Simulation summary

| Formula | System | Method | Remark | Polarization switching barrier [meV per formula unit] |
|---|---|---|---|---|
| Y-substituted wurtzite GaN (33.3% cation-site substitution) | (0001) film at -1% biaxial strain, one quasi-random Ga32Y16N48 cell, lowest unconstrained path found for polarization reversal in 48 formula units | r²SCAN | not checked against measurements | 48.8 |